First-principles data

Task: estimate the HSE result for monoclinic Pb4Sn3S6Se in No. 8 (+2% uniaxial strain along [010]).
Answer: calculated smallest direct gap 0.485 eV, energy relative to the unstrained cell 1.923 meV/atom and uniaxial stress, positive in tension 1.201 GPa

Task: estimate the DSH result for monoclinic FeNb2S6 in No. 8 (+1.6% uniaxial strain along [010]) (remark: doubtful: the step to a band edge, which was taken from another method's bands, may not hold here).
Answer: calculated smallest direct gap 1.875 eV